RPBE on rescaled r2SCAN geometries predicts that cleavage through a sheet of S on Cu sites in the (111) plane of Cu in Fm-3m (6.03 S per nm² or 1 per 3 primitive cells of the plane, neutral cell, cut between atomic planes 2.06 Å apart) (remark: the same calculation in r2SCAN missed its lab check) has a change in the relaxed work of separation per S atom (its segregation energy from the crystal to the new surface, negative if it embrittles) of -1.34 eV and a relative change in the relaxed work of separation (from the pure crystal's) of -55.1 %.